DFT results

1. Si(111), with one H on each top Si atom, etch step (*Si)3SiH + NH3(g) → (*Si)2SiH(NH2) + *SiH (NH3 breaking the Si-Si back bond), 1.15 nm² cell: RPBE//r²SCAN+rVV10 (remark: r2SCAN+rVV10 missed its lab check on barriers) energy barrier from the adsorbed state 2.07 eV, transition-state energy vs. reactants at infinite separation 2.16 eV, barrier height for the reverse reaction 0.95 eV, effective activation energy E_a,eff (largest uphill climb from any state to a later one) 2.16 eV
2. otherwise clean Si(001)-2×1 with one Ge atom replacing the atom at the nearest equivalent top site not bonded to the site, reaction H* + H* → H2(g) (recombinative desorption) at neighbouring atoms of two dimers in one row (Si-H and Si-H), 2.36 nm² slab cell: RPBE//r²SCAN+rVV10 (remark: r2SCAN+rVV10 missed its lab check on barriers; a bare dimer is flat rather than buckled in some state) forward reaction barrier, E_a,fwd 2.05 eV, E_a,rev (from adsorbed products) 0.14 eV
3. amorphous SiO2 film surface with an areal OH density of 4.1/nm², reaction OH* + AcOH → OAc* + H2O (AcOH = acetic acid), lateral cell area: 1.45 nm²: ωB97M-V//r²SCAN+rVV10 (remark: r2SCAN+rVV10 missed its lab check on barriers; one patch of a glass that a learned potential made; the slab has a lower form) reaction barrier from the adsorbed state 1.15 eV, E_TS − E(separated reactants) 0.09 eV
4. amorphous Si3N4 with 4.3 NH2 and 4.3 NH per nm², reaction NH2* + aniline → NHPh* + NH3 (surface group's replacement), periodic cell with a 1.16 nm² cross section: rev-vdW-DF2//r²SCAN+rVV10 (remark: not checked against measurements; a lower path may exist; its edge-sharing tetrahedra may be unusually reactive; one patch of a glass that a learned potential made) reaction barrier with respect to the adsorbed initial state 1.73 eV, relative energy of the TS (separated reactants = 0) 0.89 eV, activation barrier for the reverse reaction, starting from the adsorbed products 1.65 eV, overall energy barrier including desorption (largest rise from any state to a subsequent one) 1.73 eV
5. hydroxyl-covered (-111) face of monoclinic-phase HfO2 with 2.3 singly coordinated and 2.3 bridging OH species per nm², reaction Hf(NMe2)4 → Hf(NMe2)3* + NMe2* (with further changes of bonds; Hf(NMe2)4 = tetrakis(dimethylamido)hafnium), lateral cell area: 1.31 nm²: r²SCAN+rVV10 (remark: this method missed its lab check on barriers) reaction barrier from the adsorbed state 0.84 eV, E_TS − E(separated reactants) -2.28 eV